First-principles data

Compound	Symmetry	Case	Functional	Remark	Result
ordered InP0.4As0.4Sb0.2	Cm	(010) face, 4.3 Å thick layer	HSE06	-	calculated smallest direct gap 2.336 eV
Sr2SnSe4	Ama2	Cl substituting for Se (4-fold site), 1 in 16	WC	doubtful: it includes the strain energy of another functional's geometry	substitution energy -0.73 eV
SrMgSe2	R-3m	-	PET-MAD-S 1.6 (machine-learned potential)	without LO-TO splitting	highest zone-center phonon 267 cm⁻¹
TiRuIrAl	-	(110) slab, about 11 Å thick, with thallium in place of the outermost aluminum	PBEsol	-	mean distance to the nearest neighbour 2.560 Å; height between the outermost atoms 10.05 Å; distance from a replaced site to the nearest atom of the rest of the film 2.746 Å